anion dissociation (CuClBr⁻ → CuBr⁻ + Cl, gas phase) by ωB97M-V//ωB97X-D3(BJ) (remark: not checked against measurements; the double hybrid and the other functionals disagree) → E_diss at 0 K 5.41 eV